Calculated properties

At the r²SCAN level, nickel platinum silicide (Ni$_{5}$PtSi$_{3}$) (Amm2, #38) shows a density of states within about 0.2 eV of the Fermi level of 0.238 states/eV per atom. According to HSE06, SrCaAu$_{2}$Al$_{2}$ intermetallic (P-3m1, #164) has a computed band gap of 0.00 eV. At the r²SCAN level, WTi2Al3 (Amm2) (+1.2% uniaxial strain along [001]) shows a density of states within about 0.2 eV of the Fermi level of 0.629 states/eV per atom, an energy relative to the unstrained cell of 0.801 meV/atom and a uniaxial stress, positive in tension of 1.535 GPa. According to r²SCAN, Pd$_{4}$AuIn intermetallic (C2/m, #12) has a formation energy of -0.35 eV/atom. At the rev-vdW-DF2 level, MgPt4PdSb (P4/mmm) (remark: doubtful: it includes the strain energy of another functional's geometry) shows a formation energy of -0.47 eV/atom. At the SevenNet-0 (machine-learned potential) level, potassium barium iridium oxide (K$_{2}$BaIrO$_{4}$) (I-4m2, #119) shows a volume of 18.7 Å³/atom. At the HSE06 level, strontium copper oxide (SrCuO$_{2}$) (Cmcm, #63) (-1% uniaxial strain along [010]) shows a volume of 13.9 Å³/atom. At the r²SCAN level, hafnium zirconium vanadium nitride (Hf$_{2}$ZrV$_{3}$N$_{6}$) (P-62m, #189) shows a volume of 10.3 Å³/atom.